DFT results

## barium tantalum fluoride BaTaF₇ (space group Pa-3, No. 205), Mo replacing Ta (MoTa)
r2SCAN with HSE06 band edges results
remark: Its formation energy is below zero at every Fermi level, so either the crystal takes up this defect in bulk, or a competing phase that would limit it isn't listed
(+/0) charge transition level above the VBM: 4.08 eV
(+/0) charge transition level below the CBM: 3.98 eV
(0/-) charge transition level above the VBM: 5.34 eV
(0/-) charge transition level below the CBM: 2.72 eV

## Hg₃Se₂Cl₂ (space group I2₁3, No. 199), vacant Se site (VSe)
DD-RSH-CAM results
remark: further charges may be stable
(2+/0) charge transition level above the VBM: 2.18 eV
(2+/0) charge transition level below the CBM: 1.36 eV
(0/2-) charge transition level above the VBM: 3.13 eV
(0/2-) charge transition level below the CBM: 0.41 eV

## rutile (TiO₂), complex formed by Mg replacing Ti and Mg replacing Ti (MgTi–MgTi)
HSE06 results
remark: sensitive to the host's soft mode; the host may rearrange around Mg_Ti–Mg_Ti(0); Mg_Ti–Mg_Ti(-4) may not be converged
(0/4-) charge transition level above the VBM: 0.64 eV
(0/4-) charge transition level below the CBM: 2.74 eV

## β-Cs₂I₄O₁₁, S replacing O (SO), Wyckoff 4e, x = 0.4, y = 0.03, z = 0.61
r2SCAN with HSE06 band edges results
remark: further charges may be stable
(4+/2+) charge transition level above the VBM: 1.19 eV
(4+/2+) charge transition level below the CBM: 3.14 eV
(2+/0) charge transition level above the VBM: 1.40 eV
(2+/0) charge transition level below the CBM: 2.93 eV

## lithium beryllium nitride LiBeN (space group P2₁/c, No. 14), Cu replacing Be (CuBe)
HSE06 results
(+/0) charge transition level above the VBM: 0.34 eV
(+/0) charge transition level below the CBM: 3.55 eV
(0/-) charge transition level above the VBM: 1.98 eV
(0/-) charge transition level below the CBM: 1.92 eV

## β-InSe (space group P63/mmc), Sb on Se's site
HSE06 results
(0/-) charge transition level above the VBM: 0.36 eV
(0/-) charge transition level below the CBM: 0.84 eV

## SrZr4(AsO4)6 (space group R-3), Li on Sr's site
DD-RSH-CAM results
(0/-) charge transition level above the VBM: 2.74 eV
(0/-) charge transition level below the CBM: 6.24 eV

## orthorhombic ZnGeN₂ (space group Pna2₁, No. 33), Al replacing Ge (AlGe)
r2SCAN with HSE06 band edges results
remark: further charges may be stable
(0/-) charge transition level above the VBM: 0.28 eV
(0/-) charge transition level below the CBM: 2.97 eV